compound & space group & system & method & C–O bond length at the defect [angstrom] \\
\hline
alpha-quartz SiO2 & P3221 & As on Si's site next to C on O's site, charge 0, C1 symmetry & PBEsol at r²SCAN's lattice & 1.349 \\